DFT results

We ran DFT (PBEsol) on a zinc dopant on a manganese site in Ca3MnNiO6 [R-3c, #167] (1/4 substitution) (remark: not the ground state; doubtful: the moment doesn't fit the electron count, so bands are partly filled on this k-mesh) and found that its net spin moment of the cell is 17.77 μB and its largest spin moment on one atom is 2.381 μB.
We ran SCAN+rVV10 on O substituting for F (1-fold site) in CsSbF4 [C2] (1 in 16) and found that its net spin moment of the cell is 1 μB and its largest spin moment on one atom is 0.272 μB.
We ran DFT (PBEsol) on a neutral Mg vacancy in Mg2CdHgTe4 [Amm2] (32-atom cell) (remark: doubtful: the moment doesn't fit the electron count, so bands are partly filled on this k-mesh) and found that its net spin moment of the cell is 0.654 μB and its largest spin moment on one atom is 0.087 μB.
When a neutral interstitial hydrogen atom in Sc6IrO12 [R-3, #148] (38-atom supercell) is calculated with DFT (PBEsol), the net spin moment of the cell is 5 μB and the largest spin moment on one atom is 1.116 μB.
We ran r2SCAN+rVV10 on a neutral selenium monovacancy in FeTeSe [P2/m, #10] (24-atom supercell) (remark: doubtful: the moment doesn't fit the electron count, so bands are partly filled on this k-mesh) and found that its net spin moment of the cell is 5.665 μB and its largest spin moment on one atom is 2.509 μB.
We ran r2SCAN+D3(BJ) on an indium dopant on a cadmium site (next to 3 S and 1 Se) in Cd6S4SeTe [R3, #146] (1/12 substitution) (remark: doubtful: the moment doesn't fit the electron count, so bands are partly filled on this k-mesh) and found that its net spin moment of the cell is 0.778 μB and its largest spin moment on one atom is 0.198 μB.
We ran HSEsol on a neutral interstitial hydrogen atom in TiMo3C2N2 [P3m1, #156] (32-atom supercell) and found that its net spin moment of the cell is 2.548 μB and its largest spin moment on one atom is 0.415 μB.
We ran r2SCAN meta-GGA on a sulfur dopant on an oxygen site (4-fold site) in KNaGdTaO5 [P4/nmm, #129] (1/20 substitution) and found that its net spin moment of the cell is 28 μB and its largest spin moment on one atom is 6.934 μB.
We ran r2SCAN+rVV10 on a neutral potassium monovacancy in elpasolite-type K2LiFeF6 (30-atom supercell) and found that its net spin moment of the cell is 14 μB and its largest spin moment on one atom is 4.113 μB.
We ran r2SCAN meta-GGA on a neutral interstitial hydrogen atom in Rb2LiCoCl6 [P-3m1, #164] (30-atom supercell) and found that its net spin moment of the cell is 11 μB and its largest spin moment on one atom is 2.885 μB.
When a neutral K vacancy in KInTe2 [I4/mcm] (32-atom cell) is calculated with r2SCAN+rVV10 (remark: doubtful: the moment doesn't fit the electron count, so bands are partly filled on this k-mesh), the net spin moment of the cell is 0.578 μB and the largest spin moment on one atom is 0.025 μB.
When a cadmium dopant on an yttrium site in M'-type YTaO4 (1/4 substitution) is calculated with DFT-LDA, the net spin moment of the cell is 0.967 μB and the largest spin moment on one atom is 0.131 μB.